Computed values

hexafluoroacetylacetone (enol) adsorbed on α-cristobalite SiO2(101) with 4.9 single silanols per nm², undissociated, 0.61 molecules/nm²; r²SCAN+rVV10; shortest hydrogen bond (O-H···O, from the surface's H to the acceptor) 2.00 Å